compound & symmetry & functional & enthalpy of formation [eV per atom] \\
\hline
Ni$_2$Sr & No. 129 & DFT-PBE & 0.1 \\
InGeSbO$_6$ & No. 149 & DFT-r2SCAN & -1.7 \\